{"compound": "WMo2", "space_group": "#139", "method": "PBEsol", "enthalpy of formation [eV atom⁻¹]": -0.01}
{"compound": "SiS2", "space_group": "#165", "method": "r2SCAN+D4", "D_calc [g cm⁻³]": 2.67, "energy relative to the most stable decomposition products [meV atom⁻¹]": 112, "measured": "SiS2 (orthorhombic, Ibam): density 2.02 g/cm³"}
{"compound": "LaMoS3", "space_group": "R-3", "method": "r²SCAN", "enthalpy of formation [eV atom⁻¹]": -1.36}
{"compound": "Cu2ZnSiSe4", "space_group": "#31", "method": "HSE06", "V/N [Å3/atom]": 21.5}